{"compound": "MoO2Cl2 adsorbed on bare Mo(110)", "system": "coverage 0.89 per nm², intact", "method": "r2SCAN+rVV10", "remark": "partly dissociated, with a bond stretched by over 18%; at best metastable, as a reacted form is lower in r2SCAN+rVV10", "Bader charge on the adsorbate (net, positive for electron loss) [e]": -2.41, "Δφ upon adsorption [eV]": -0.19}
{"compound": "HCl on Ru(0001) with 7.9 preadsorbed Cl atoms per nm²", "system": "supercell area of 1.02 nm²", "method": "rev-vdW-DF2", "Bader charge on the adsorbate (net) [e]": -0.02, "work function shift upon adsorption [eV]": 0.42, "highest adsorbate normal-mode frequency (harmonic approximation) [cm^-1]": 2675}
{"compound": "MeOH adsorbed on Si(100)-(2×1), with one NH2 and one H on each dimer, and every NH2 on the same side of the row", "system": "molecular adsorption, coverage 0.85 nm⁻²", "method": "r2SCAN+rVV10", "Bader charge on the adsorbate (net, positive for electron loss) [e]": -0.04, "adsorption-induced vacuum level shift [eV]": -0.06}
{"compound": "adsorbed CH2CC on the Si-terminated (011) facet of IrSi (axes chosen so that b < a < c)", "method": "rev-vdW-DF2", "Bader charge on the adsorbate (net) [e]": -1.57, "work function change upon adsorption at one adsorbate per 1.57 nm² [eV]": -0.15, "highest adsorbate normal-mode frequency (harmonic approximation) [cm^-1]": 3130}
{"compound": "SiH3(NMe2) adsorbed on bare β-Si3N4(0001)", "system": "molecular adsorption, coverage 0.67 nm⁻²", "method": "r2SCAN+rVV10", "remark": "the surface is metastable, as it has a lower form; at best metastable, as a reacted form is lower in r2SCAN+rVV10", "Bader charge on the adsorbate (net, positive for electron loss) [e]": 0.01, "adsorption-induced vacuum level shift [eV]": -0.92}
{"compound": "GaMe3 adsorbed on bare bixbyite Y2O3(111)", "system": "coverage 0.52 per nm², intact", "method": "r2SCAN+rVV10", "Bader charge on the adsorbate (net, positive for electron loss) [e]": -0.13, "adsorption-induced vacuum level shift [eV]": 0.15}
{"compound": "CH2CH adsorbed on the Al/Rh termination of RhAl(110)", "method": "rev-vdW-DF2", "Bader charge on the adsorbate (net) [e]": -0.55, "work function change upon adsorption at one adsorbate per 1.01 nm² [eV]": -0.29, "highest adsorbate normal-mode frequency (harmonic approximation) [cm^-1]": 3050}
{"compound": "(benzene)(1,3-cyclohexadiene)ruthenium adsorbed on bare Co(0001)", "system": "molecular adsorption, coverage 1.19 nm⁻²", "method": "r2SCAN+rVV10", "remark": "partly dissociated, with a bond stretched by over 18%", "Bader charge on the adsorbate (net, positive for electron loss) [e]": -0.58, "Δφ upon adsorption [eV]": -1.76, "adsorbate magnetic moment, Hirshfeld spin analysis, magnitude [Bohr magnetons]": 0.08}
{"compound": "C2H4 on Ir(111) with 3.9 preadsorbed I atoms per nm²", "system": "supercell area of 1.03 nm²", "method": "rev-vdW-DF2", "Bader charge on the adsorbate (net) [e]": -0.21, "work function shift upon adsorption [eV]": 0.03, "highest adsorbate normal-mode frequency (harmonic approximation) [cm^-1]": 3016}
{"compound": "CO on the bare nickel (111) surface", "system": "molecular adsorption, coverage 1.20 nm⁻²", "method": "r2SCAN+rVV10", "Bader charge on the adsorbate (net, positive for electron loss) [e]": -0.42, "Δφ upon adsorption [eV]": 0.39, "adsorbate magnetic moment, Hirshfeld spin analysis, magnitude [Bohr magnetons]": 0.10}
{"compound": "O2 adsorbed at the bare (110) facet of RuAl", "system": "molecular adsorption, coverage 1.00 nm⁻²", "method": "r2SCAN+rVV10", "remark": "at best metastable, as a reacted form is lower in r2SCAN+rVV10", "Bader charge on the adsorbate (net, positive for electron loss) [e]": -0.80, "Δφ upon adsorption [eV]": 0.36, "adsorbate magnetic moment, Hirshfeld spin analysis, magnitude [Bohr magnetons]": 0.02}
{"compound": "CHF3 on the bare titanium (0001) surface", "system": "molecular adsorption, coverage 0.84 nm⁻²", "method": "r2SCAN+rVV10", "remark": "the slab's magnetism is unchecked; the slab's magnetism is probably much exaggerated; some Bader basins are ill defined", "Bader charge on the adsorbate (net, positive for electron loss) [e]": -0.08}
{"compound": "iPrOH adsorbed on TiN(111), with a full layer of O in the places of the next N", "system": "coverage 1.08 per nm², intact", "method": "r2SCAN+rVV10", "remark": "an idealized termination; a bond of the surface opens", "Bader charge on the adsorbate (net, positive for electron loss) [e]": 0.12, "Δφ upon adsorption [eV]": -2.49}
{"compound": "InMe3 adsorbed on fluorinated monoclinic HfO2(001), with 7.6 bridging F per nm²", "system": "molecular adsorption, coverage 0.95 nm⁻²", "method": "r2SCAN+rVV10", "remark": "one of several forms of this termination; the surface is metastable, as it has a lower form", "Bader charge on the adsorbate (net, positive for electron loss) [e]": 0.13, "adsorption-induced vacuum level shift [eV]": -0.45}
{"compound": "CH3N(C)CH3* on Rh(111)", "method": "rev-vdW-DF2", "Bader charge on the adsorbate (net) [e]": -0.05, "work function change upon adsorption at one adsorbate per 1.01 nm² [eV]": -1.09, "highest adsorbate normal-mode frequency (harmonic approximation) [cm^-1]": 3021}
{"compound": "HfCp2Cl2 adsorbed on α-cristobalite SiO2(101) with 4.9 single silanols per nm²", "system": "coverage 0.61 per nm², intact", "method": "r2SCAN+rVV10", "Bader charge on the adsorbate (net, positive for electron loss) [e]": 0.06, "adsorption-induced vacuum level shift [eV]": -0.22}
{"compound": "SbH3 bound to hydroxylated α-Al2O3(0001), areal density of bridging OH 15.3/nm²", "system": "molecular adsorption, coverage 0.73 nm⁻²", "method": "r2SCAN+rVV10", "Bader charge on the adsorbate (net, positive for electron loss) [e]": 0.01, "adsorption-induced vacuum level shift [eV]": 0.22}
{"compound": "SiFI2 adsorbed on the Co/Si termination of CoSi(100)", "method": "rev-vdW-DF2", "remark": "some starts fell apart, so it may be short-lived", "Bader charge on the adsorbate (net) [e]": -0.11, "work function change upon adsorption at one adsorbate per 1.17 nm² [eV]": 0.23, "highest adsorbate normal-mode frequency (harmonic approximation) [cm^-1]": 812}
{"compound": "atomic F adsorbed on a free monolayer of MoS2, with one top S in 16 missing", "system": "adsorbate loading of 0.72 per nm²", "method": "r2SCAN+rVV10", "Bader charge on the adsorbate (net, positive for electron loss) [e]": -0.72, "adsorption-induced vacuum level shift [eV]": 0.03, "adsorbate magnetic moment, Hirshfeld spin analysis, magnitude [Bohr magnetons]": 0.06}
{"compound": "SiHCl3(ads) on Si0.5Ge0.5(100)-(2×1)-Cl, with two Cl per dimer, one on each atom", "system": "molecular adsorption, coverage 0.82 nm⁻²", "method": "r2SCAN+rVV10", "remark": "one random arrangement of the alloy", "Bader charge on the adsorbate (net, positive for electron loss) [e]": 0.00, "adsorption-induced vacuum level shift [eV]": 0.23}
{"compound": "OH* on Cu(111)", "method": "rev-vdW-DF2", "Bader charge on the adsorbate (net) [e]": -0.58, "work function change upon adsorption at one adsorbate per 0.9 nm² [eV]": -0.44, "highest adsorbate normal-mode frequency (harmonic approximation) [cm^-1]": 3651}
{"compound": "CF3 adsorbed on the clean NiSi(010) surface, indexed in the Pnma setting with b shortest", "system": "molecular adsorption, coverage 0.89 nm⁻²", "method": "r2SCAN+rVV10", "remark": "the thin slab distorts; the surface is metastable, as it has a lower form; at best metastable, as a reacted form is lower in r2SCAN+rVV10", "Bader charge on the adsorbate (net, positive for electron loss) [e]": -0.80, "Δφ upon adsorption [eV]": 0.31, "adsorbate magnetic moment, Hirshfeld spin analysis, magnitude [Bohr magnetons]": 0.00}
{"compound": "MoO2Cl2 adsorbed on the Cl-precovered (4.8 nm⁻²), Si-terminated (112) surface of tetragonal MoSi2", "system": "supercell area of 1.24 nm²", "method": "rev-vdW-DF2", "remark": "the surface itself rearranges; the layer rearranges into a higher form than its reference, and a lower one may exist", "Bader charge on the adsorbate (net) [e]": -2.97, "work function shift upon adsorption [eV]": -0.27, "highest adsorbate normal-mode frequency (harmonic approximation) [cm^-1]": 691}
{"compound": "adsorbed Al(CH3) on Al3Sc(111) (mixed Al/Sc termination, Al precoverage 13.8 nm⁻²)", "system": "supercell area of 1.16 nm²", "method": "rev-vdW-DF2", "Bader charge on the adsorbate (net) [e]": 0.57, "work function shift upon adsorption [eV]": -0.05, "highest adsorbate normal-mode frequency (harmonic approximation) [cm^-1]": 3021}